Computed values

compound & space group & theory & result \\
\hline
In₂Mg₈Sn & C2/m & r2SCAN & bulk resistivity times mean free path along the axis where the product is largest 12.3 ×10⁻¹⁶ Ω m² \\
SiTe₅Y₅ & C2/m & r2SCAN+rVV10 & 400–700 nm absorption cross section per volume of a sphere in water in the small-particle limit 9.4 μm²/μm³; 700–1350 nm absorption cross section per volume of a sphere in water in the small-particle limit 4.1 μm²/μm³ \\
Ag₂Ba₈Pt₃ & C2/m & r2SCAN & formation enthalpy -0.54 eV/atom \\
AlCoIrTi & F4̄3m & r2SCAN & ε″ (interband, 3 eV) 26; ε″ (interband, 5 eV) 10 \\
CaPt2Ge2 & C2/m & r2SCAN & CIE 1976 lightness 74; CIE 1976 a* coordinate -3; CIE 1976 b* coordinate 8; C* 9 \\
Hf₂PdZn & P4/mmm & r2SCAN & optical dielectric constant (real part, 633 nm) -3.3; imaginary part of the dielectric function at 633 nm 21 \\
Cl₄Cs₂Pb & I4/mmm & r2SCAN shifted to the HSE06 gap + SOC & long-wavelength index of refraction 1.82; electronic part of the relative permittivity (ε_el) 3.30; real part of the complex refractive index at 589 nm 1.95; optical anisotropy Δn in the long-wavelength limit 0.063; birefringence value (Δn) at λ = 589 nm 0.167; energy at which direct absorption first reaches 1 per micrometre 2.36 eV \\
GaPdRhSc & I4̄m2 & r2SCAN & bulk modulus B 161 GPa \\
Ir₂NiRh₆ & P1̄ & r2SCAN & single-crystal elastic constant C24 1.4 GPa; single-crystal elastic constant C25 -14.9 GPa; single-crystal elastic constant C26 -2.0 GPa; single-crystal elastic constant C34 -0.3 GPa; single-crystal elastic constant C35 -3.2 GPa; single-crystal elastic constant C36 -0.7 GPa \\
C7H3NO6U & P21/c & r2SCAN+rVV10 & average Bader charge of U 3.10 e; average Bader charge of C 0.66 e; average Bader charge of O -1.13 e; average Bader charge of N -1.32 e; average Bader charge of H 0.12 e \\
AlGa₄Mn & I4/mcm & r2SCAN & plasma frequency 3.48 eV; rms electron group velocity at E_F 4.12 ×10⁵ m/s; resistivity–mean free path product (ρλ) 18.2 ×10⁻¹⁶ Ω m²; smallest principal plasma frequency 2.80 eV; maximum plasma frequency 3.78 eV; product of bulk resistivity and mean free path (ρ_0λ) along the optimal axis 16.0 ×10⁻¹⁶ Ω m² \\
TiV3W2 & P-3m1 & r2SCAN & optical dielectric constant (real part, 633 nm) 3.7; imaginary part of the dielectric function at 633 nm 33 \\